At the DFT-r2SCAN level, an In atom (bonded to 5 O; 3.37 Å from the defect) at an O vacancy holding one H (charge +1; as H on metal; the missing O was bonded to 1 In and 2 Ga; nearest metals Ga at 1.8 Å, Ga at 1.8 Å, In at 2.2 Å, Zn at 3.4 Å and In at 3.4 Å) in low-density a-InGaZnO4 (ρ = 5.53 g/cm³) (remark: such values missed their lab check, which had only other elements; a learned potential made the glass) shows a ¹¹⁵In quadrupolar coupling constant C_Q of 288 MHz and a quadrupolar asymmetry of 0.74.